DFT results

Within PW91, BiI (F-43m) (remark: doubtful: it includes the strain energy of another functional's geometry) is found to have an E − E(C2/m, form 1) of 825.4 meV atom⁻¹.